Simulation summary

Crystal	Case	Method	Result
CH3CHI adsorbed on O-precovered Ru(0001) with 9.8 O atoms per nm²	1.02 nm² cell	rev-vdW-DF2	shortest bond from adsorbate C to surface Ru 2.13 Å; shortest bond from adsorbate I to surface Ru 2.74 Å; C-H bond length within the adsorbate 1.10 Å; C-C bond length within the adsorbate 1.51 Å; C-I bond length within the adsorbate 2.28 Å
Al/Ru-terminated RuAl(110) with adsorbed CCHCC	-	rev-vdW-DF2	shortest bond from adsorbate C to surface Ru 1.91 Å; shortest bond from adsorbate C to surface Al 2.17 Å; longest C-C bond length within the adsorbate 1.44 Å; C-H bond length within the adsorbate 1.09 Å